Simulation summary

| formula | space group | functional | result |
|---|---|---|---|
| Zr<sub>3</sub>TiSn<sub>2</sub> | Ibam, #72 | r2SCAN | 4d orbital population per Zr atom (occupied states) 3.1; occupied Zr 4d band centre relative to E<sub>F</sub> -1.55 eV; 3d orbital population per Ti atom (occupied states) 2.9; occupied Ti 3d band centre relative to E<sub>F</sub> -1.24 eV; 5s orbital population per Sn atom (occupied states) 1.3; occupied Sn 5s band centre relative to E<sub>F</sub> -7.88 eV |
| Sr3Ag4Sn4 | Immm | r2SCAN | 4d orbital population per Ag atom (occupied states) 9.8; occupied Ag 4d band centre relative to E<sub>F</sub> -5.00 eV; 5s orbital population per Sn atom (occupied states) 1.6; occupied Sn 5s band centre relative to E<sub>F</sub> -7.34 eV; 5p orbital population per Sn atom (occupied states) 3.6; occupied Sn 5p band centre relative to E<sub>F</sub> -2.02 eV |
| YFeGa5 | P4/mmm | r2SCAN | 4d orbital population per Y atom (occupied states) 2.5; occupied Y 4d band centre relative to E<sub>F</sub> -2.85 eV; 3d orbital population per Fe atom (occupied states) 6.9; occupied Fe 3d band centre relative to E<sub>F</sub> -2.38 eV; 4s orbital population per Ga atom (occupied states) 1.1; occupied Ga 4s band centre relative to E<sub>F</sub> -6.50 eV |
| Tl<sub>2</sub>Ge<sub>2</sub>Se<sub>5</sub> | C2/c, #15 | r2SCAN+rVV10 | 4p orbital population per Se atom (occupied states) 4.4; VBM-referenced center of mass of the occupied Se 4p partial DOS -2.28 eV |
| Ca<sub>3</sub>GaSi<sub>3</sub> | Imm2, #44 | r2SCAN | 4s orbital population per Ga atom (occupied states) 1.2; occupied Ga 4s band centre relative to E<sub>F</sub> -7.57 eV; 4p orbital population per Ga atom (occupied states) 2.7; occupied Ga 4p band centre relative to E<sub>F</sub> -3.54 eV; 3p orbital population per Si atom (occupied states) 3.5; occupied Si 3p band centre relative to E<sub>F</sub> -3.04 eV |
| YCoAl | Pnma, #62 | r2SCAN | 4d orbital population per Y atom (occupied states) 2.2; occupied Y 4d band centre relative to E<sub>F</sub> -2.05 eV; 3d orbital population per Co atom (occupied states) 8.0; occupied Co 3d band centre relative to E<sub>F</sub> -1.54 eV; 3p orbital population per Al atom (occupied states) 2.3; occupied Al 3p band centre relative to E<sub>F</sub> -2.65 eV |
| CH<sub>4</sub>FrN<sub>3</sub> | Pnma, #62 | r2SCAN+rVV10 | 2p orbital population per C atom (occupied states) 1.8; VBM-referenced center of mass of the occupied C 2p partial DOS -5.65 eV; 2p orbital population per N atom (occupied states) 4.2; VBM-referenced center of mass of the occupied N 2p partial DOS -3.69 eV; 1s orbital population per H atom (occupied states) 0.5; VBM-referenced center of mass of the occupied H 1s partial DOS -7.38 eV |
| Ca<sub>4</sub>MgF<sub>10</sub> | I4/m, #87 | r2SCAN | 2p orbital population per F atom (occupied states) 5.8; VBM-referenced center of mass of the occupied F 2p partial DOS -1.32 eV |
| C<sub>28</sub>H<sub>26</sub>N<sub>4</sub>NiS<sub>4</sub> | P-1, #2 | r2SCAN+rVV10 | 2p orbital population per C atom (occupied states) 2.7; VBM-referenced center of mass of the occupied C 2p partial DOS -5.80 eV; 3p orbital population per S atom (occupied states) 4.3; VBM-referenced center of mass of the occupied S 3p partial DOS -3.27 eV |
| Ho<sub>2</sub>Ni<sub>2</sub>In | P4/mbm, #127 | r2SCAN | 5d orbital population per Ho atom (occupied states) 2.2; occupied Ho 5d band centre relative to E<sub>F</sub> -2.27 eV; 3d orbital population per Ni atom (occupied states) 8.9; occupied Ni 3d band centre relative to E<sub>F</sub> -1.77 eV; 5s orbital population per In atom (occupied states) 1.1; occupied In 5s band centre relative to E<sub>F</sub> -6.02 eV |
| La2Pt3In5 | Cmc21 | r2SCAN | 5d orbital population per La atom (occupied states) 2.2; occupied La 5d band centre relative to E<sub>F</sub> -2.65 eV; 4f orbital population per La atom (occupied states) 0.2; occupied La 4f band centre relative to E<sub>F</sub> -1.84 eV; 5d orbital population per Pt atom (occupied states) 9.0; occupied Pt 5d band centre relative to E<sub>F</sub> -3.29 eV |
| YNi<sub>2</sub>Al | Pmma, #51 | r2SCAN | 4d orbital population per Y atom (occupied states) 2.2; occupied Y 4d band centre relative to E<sub>F</sub> -2.48 eV; 3d orbital population per Ni atom (occupied states) 8.9; occupied Ni 3d band centre relative to E<sub>F</sub> -1.95 eV; 3p orbital population per Al atom (occupied states) 2.4; occupied Al 3p band centre relative to E<sub>F</sub> -2.73 eV |
| GdCuOSe | P4/nmm, #129 | r2SCAN | 2p orbital population per O atom (occupied states) 4.8; VBM-referenced center of mass of the occupied O 2p partial DOS -4.06 eV; 4p orbital population per Se atom (occupied states) 4.9; VBM-referenced center of mass of the occupied Se 4p partial DOS -3.68 eV |
| GaSn | Cmcm, #63 | r2SCAN | 5p orbital population per Sn atom (occupied states) 2.4; occupied Sn 5p band centre relative to E<sub>F</sub> -3.21 eV |
| MnIn<sub>2</sub>GaO<sub>6</sub> | P1, #1 | r2SCAN+U | 4s orbital population per Ga atom (occupied states) 0.5; VBM-referenced center of mass of the occupied Ga 4s partial DOS -6.57 eV; 4p orbital population per Ga atom (occupied states) 0.7; VBM-referenced center of mass of the occupied Ga 4p partial DOS -4.53 eV; 2p orbital population per O atom (occupied states) 5.0; VBM-referenced center of mass of the occupied O 2p partial DOS -3.20 eV |
| La<sub>6</sub>NiBi<sub>2</sub> | P-62m, #189 | r2SCAN+rVV10 | 6s orbital population per Bi atom (occupied states) 1.6; occupied Bi 6s band centre relative to E<sub>F</sub> -10.87 eV; 6p orbital population per Bi atom (occupied states) 3.5; occupied Bi 6p band centre relative to E<sub>F</sub> -2.53 eV |
| Zr<sub>3</sub>CoSi<sub>2</sub> | Pnma, #62 | r2SCAN | 4d orbital population per Zr atom (occupied states) 3.1; occupied Zr 4d band centre relative to E<sub>F</sub> -2.03 eV; 3d orbital population per Co atom (occupied states) 7.9; occupied Co 3d band centre relative to E<sub>F</sub> -2.08 eV; 3p orbital population per Si atom (occupied states) 3.1; occupied Si 3p band centre relative to E<sub>F</sub> -2.88 eV |
| Ag8Au2Sn | C2/m | r2SCAN | 5p orbital population per Sn atom (occupied states) 3.2; occupied Sn 5p band centre relative to E<sub>F</sub> -3.44 eV |
| C<sub>10</sub>H<sub>16</sub>Cl<sub>2</sub>Si<sub>2</sub> | P2<sub>1</sub>/c, #14 | r2SCAN+rVV10 | 3p orbital population per Si atom (occupied states) 1.9; 2p orbital population per C atom (occupied states) 3.4; 1s orbital population per H atom (occupied states) 0.8; VBM-referenced center of mass of the occupied H 1s partial DOS -5.28 eV; 3p orbital population per Cl atom (occupied states) 5.4; VBM-referenced center of mass of the occupied Cl 3p partial DOS -1.85 eV |
| Rh<sub>3</sub>Ga<sub>2</sub>Al | P4/mmm, #123 | r2SCAN | 4d orbital population per Rh atom (occupied states) 8.4; occupied Rh 4d band centre relative to E<sub>F</sub> -3.45 eV; 4s orbital population per Ga atom (occupied states) 1.0; occupied Ga 4s band centre relative to E<sub>F</sub> -8.48 eV; 4p orbital population per Ga atom (occupied states) 2.1; occupied Ga 4p band centre relative to E<sub>F</sub> -5.06 eV |
| Cd<sub>3</sub>BeS<sub>4</sub> | P-43m, #215 | r2SCAN | 4d orbital population per Cd atom (occupied states) 10; VBM-referenced center of mass of the occupied Cd 4d partial DOS -7.52 eV; 3p orbital population per S atom (occupied states) 5.1; VBM-referenced center of mass of the occupied S 3p partial DOS -2.07 eV |
| CrAu4Zn3 | R-3m | r2SCAN | 3d orbital population per Cr atom (occupied states) 5.1; occupied Cr 3d band centre relative to E<sub>F</sub> -1.79 eV; 5d orbital population per Au atom (occupied states) 9.8; occupied Au 5d band centre relative to E<sub>F</sub> -5.09 eV; 3d orbital population per Zn atom (occupied states) 10; occupied Zn 3d band centre relative to E<sub>F</sub> -7.85 eV |
| RbV<sub>5</sub>Te<sub>8</sub> | C2/m, #12 | r2SCAN+rVV10 | 4p orbital population per Rb atom (occupied states) 6.0; occupied Rb 4p band centre relative to E<sub>F</sub> -12.01 eV; 3d orbital population per V atom (occupied states) 3.8; occupied V 3d band centre relative to E<sub>F</sub> -1.68 eV; 5s orbital population per Te atom (occupied states) 1.8; occupied Te 5s band centre relative to E<sub>F</sub> -11.29 eV |
| Ba<sub>8</sub>Au<sub>3</sub>N | C222, #21 | r2SCAN | 5p orbital population per Ba atom (occupied states) 6.0; occupied Ba 5p band centre relative to E<sub>F</sub> -14.50 eV; 5d orbital population per Au atom (occupied states) 9.8; occupied Au 5d band centre relative to E<sub>F</sub> -4.90 eV; 2p orbital population per N atom (occupied states) 4.8; occupied N 2p band centre relative to E<sub>F</sub> -2.12 eV |
| Ba<sub>3</sub>Au<sub>4</sub>Al<sub>4</sub> | Cmcm, #63 | r2SCAN | 5p orbital population per Ba atom (occupied states) 6.0; occupied Ba 5p band centre relative to E<sub>F</sub> -14.11 eV; 5d orbital population per Au atom (occupied states) 9.7; occupied Au 5d band centre relative to E<sub>F</sub> -5.10 eV; 3p orbital population per Al atom (occupied states) 2.7; occupied Al 3p band centre relative to E<sub>F</sub> -2.99 eV |
| K<sub>2</sub>RhOs<sub>3</sub>O<sub>12</sub> | R-3m, #166 | r2SCAN | 3p orbital population per K atom (occupied states) 6.0; occupied K 3p band centre relative to E<sub>F</sub> -13.63 eV; 4d orbital population per Rh atom (occupied states) 7.1; occupied Rh 4d band centre relative to E<sub>F</sub> -2.99 eV; 5d orbital population per Os atom (occupied states) 5.1; occupied Os 5d band centre relative to E<sub>F</sub> -5.59 eV |
| La2Ni2Al | C2/c | r2SCAN | 3p orbital population per Al atom (occupied states) 2.2; occupied Al 3p band centre relative to E<sub>F</sub> -2.16 eV |
| Zn<sub>2</sub>GeSe<sub>4</sub> | I-4, #82 | r2SCAN | 3d orbital population per Zn atom (occupied states) 10; VBM-referenced center of mass of the occupied Zn 3d partial DOS -6.47 eV; 4s orbital population per Ge atom (occupied states) 1.3; VBM-referenced center of mass of the occupied Ge 4s partial DOS -9.63 eV; 4p orbital population per Ge atom (occupied states) 2.2; 4p orbital population per Se atom (occupied states) 4.7 |
| WN<sub>2</sub> | Fd-3m, #227 | r2SCAN | 5d orbital population per W atom (occupied states) 3.4; VBM-referenced center of mass of the occupied W 5d partial DOS -4.03 eV; 2p orbital population per N atom (occupied states) 4.1; VBM-referenced center of mass of the occupied N 2p partial DOS -2.84 eV |
| Sc<sub>2</sub>PdSi<sub>3</sub> | Fmmm, #69 | r2SCAN | 3d orbital population per Sc atom (occupied states) 1.9; occupied Sc 3d band centre relative to E<sub>F</sub> -2.22 eV; 4d orbital population per Pd atom (occupied states) 9.3; occupied Pd 4d band centre relative to E<sub>F</sub> -4.32 eV; 3p orbital population per Si atom (occupied states) 3.1; occupied Si 3p band centre relative to E<sub>F</sub> -3.89 eV |
| Ce<sub>4</sub>Fe<sub>3</sub>B<sub>6</sub> | R-3m, #166 | r2SCAN | 2p orbital population per B atom (occupied states) 2.4; occupied B 2p band centre relative to E<sub>F</sub> -4.55 eV |
| Hf<sub>6</sub>RuBi<sub>2</sub> | P-62m, #189 | r2SCAN | 6p orbital population per Bi atom (occupied states) 3.6; occupied Bi 6p band centre relative to E<sub>F</sub> -3.85 eV |